Computed values

Calculations on a surface Mo atom (bonded to 10 Mo, and to F of the adsorbate; level with the adsorbate-free surface's top heavy atom; one of 2 alike) beside intact adsorbed CF3 on bare Mo(110) (coverage 0.89 per nm²) with PBEsol ΔSCF on r2SCAN+rVV10 geometries (remark: its lab check passed, but had no case like this) yield an EB(Mo 3d5/2) (EF = 0, calibrated to one experimental line) of 227.80 eV and a Mo 3d5/2 chemical shift referenced to the substrate's own Mo 3d5/2 line of -0.10 eV.

With r2SCAN ΔSCF on r2SCAN+rVV10 geometries, we obtain for a Mo atom (in MoO2; bonded to 2 O, and to 2 Ge of the surface) of the adsorbed product of the step MoO2Cl* → MoO2* + Cl* (earlier: MoO2Cl2 dissociates at its bond to Cl) on clean (100) surface of germanium with p(2×2) ordering of buckled dimers (at a coverage of 0.78/nm²) (remark: its lab check passed, but had no case like this; its calibration, in a metal, may not carry over; the product may have lower forms; less sure, as electrons probably drifted into a level that the hole pulls down; less sure for a transition metal in a compound) a Mo 3d5/2 binding energy (referenced to the vacuum level of the adsorbate-free surface, calibrated to one measured line) of 233.67 eV.